DFT results

LiCr2O4 (P2/m) by r2SCAN → density 4.70 g/cm³, energy above competing phases 130 meV/atom, cohesive energy 5.05 eV/atom, states at Fermi level 0.40 per eV per atom
hcp Ge (P63/mmc) by r2SCAN → density 6.43 g/cm³, energy above competing phases 574 meV/atom, cohesive energy 3.31 eV/atom, states at Fermi level 0.42 per eV per atom [experimental value: Ge (diamond, Fd-3m): cohesive energy 3.9 eV per atom; Ge (α, Fd-3m): density 5.32 g/cm³]
intermetallic LaMgZn₂ (Cmcm) by r2SCAN → density 5.30 g/cm³, energy above competing phases 40 meV/atom, cohesive energy 2.45 eV/atom, states at Fermi level 0.78 per eV per atom
Cs₂CaPdCl₆ (cesium calcium palladium chloride) (I4/mmm) by PBE → density 3.21 g/cm³, energy above competing phases 69 meV/atom, cohesive energy 3.25 eV/atom
RbSn₂IrS₆ (rubidium tin iridium sulfide) (C2/m) by PBE → density 4.04 g/cm³, energy above competing phases -106 meV/atom, cohesive energy 3.96 eV/atom
CsNa₅Te₃ (cesium sodium telluride) (P3̄m1) by r2SCAN+rVV10 → density 3.29 g/cm³, energy above competing phases 55 meV/atom, cohesive energy 2.64 eV/atom
Li₂SnS₃ (lithium tin sulfide) (C2/m) by r2SCAN+rVV10 → density 3.52 g/cm³, energy above competing phases -23 meV/atom, cohesive energy 3.72 eV/atom [experimental value: Li2SnS3 (monoclinic, C2/c): density 3.507 g/cm³ (X-ray density)]
NiNbF6 (R-3) by PBE → density 3.73 g/cm³, energy above competing phases 114 meV/atom, cohesive energy 4.88 eV/atom, states at Fermi level 0.54 per eV per atom
Rb₂Tl₃Mo₂I₁₁ (rubidium thallium molybdenum iodide) (Cm) by r2SCAN → density 5.18 g/cm³, cohesive energy 2.60 eV/atom
YIr2P2 (P4/nmm) by r2SCAN → density 11.08 g/cm³, cohesive energy 6.12 eV/atom, states at Fermi level 0.31 per eV per atom
Na2MnAs (P4/nmm) by r2SCAN → density 2.97 g/cm³, energy above competing phases 57 meV/atom, cohesive energy 2.54 eV/atom, states at Fermi level 0.15 per eV per atom
YBi2O3Cl3 (P21/m) by r2SCAN+rVV10 → density 6.68 g/cm³, cohesive energy 4.62 eV/atom